DFT results

formula  symmetry  case  functional  remark  result
Li2BaSnO4  No. 121  -  rigid-ion Morse (force field)  -  single-crystal elastic constant C44 10.19 GPa; Poisson's ratio (Voigt–Reuss–Hill average) 0.362; polycrystalline longitudinal sound velocity 4.424 km/s; speed of sound (shear waves, polycrystal) 2.059 km/s; Debye temperature from elastic wave velocities 287.1 K
Pd2Rh2Cu  No. 63  -  SevenNet-0 (machine-learned potential)  without LO-TO splitting  highest Γ-point phonon frequency 213 1/cm
ordered LaAs0.5Sb0.375P0.125  No. 139  +1.5% uniaxial deformation along [001]  PET-OMat-S+D3(BJ) (machine-learned potential)  -  atomic volume 31 Å³ per atom
Ir7RhNi2  No. 156  -  PET-OMat-S (machine-learned potential)  -  atomic volume 14 Å³ per atom
ScRh5Sb  No. 123  -  HSE06 hybrid DFT  -  density of electronic states g(E) within roughly 0.2 eV on either side of the Fermi level 0.543 states/eV per atom
ordered Cd0.8Hg0.2Se0.4Te0.6  No. 160  -  HSE06 hybrid DFT  -  E_form -0.6 eV atom⁻¹
Mg2PtPd3  No. 65  +1.5% (001) biaxial strain  mBEEF  -  density of electronic states g(E) within roughly 0.2 eV on either side of the Fermi level 0.426 states/eV per atom
ReFe2Si3  No. 65  -  HSE12s  -  computed E_gap 0.0 eV
VSiC2  No. 160  -  GGA-PBEsol  -  lowest optical-branch frequency at the BZ center (negative for an imaginary mode) 167.5 1/cm
ordered Hf0.5Zr0.5IrCoIn  No. 115  -1.6% (001) biaxial strain  DFT-LDA  doubtful  atomic volume 15 Å³ per atom
SrCaSe4  P4/mmm  -  r2SCAN meta-GGA  doubtful: it includes the strain energy of another functional's geometry  relative energy E_rel (reference: C2/m ordering) 6.692 meV atom⁻¹
Cs2K2HgSb2  No. 166  -  HSE06 hybrid DFT  -  computed E_gap 1.3 eV